Computed values

| Compound | Symmetry | Case | Functional | Remark | Hole mass (harmonic mean over directions) [m_e] |
|---|---|---|---|---|---|
| YCl3 | - | sheet, +1.5% biaxial strain in its plane | GGA-PBE | doubtful | 1.877 |
| Li3SbS4 | I-43m | - | GGA-PBEsol | - | 0.669 |
| ScTaO4 | Pmn21 | - | GGA-PBE | doubtful | 3.753 |
| K2NiF4-type dicalcium silicate | No. 139 | -1% biaxial strain in the (110) plane | vdW-DF-cx | doubtful | 1.143 |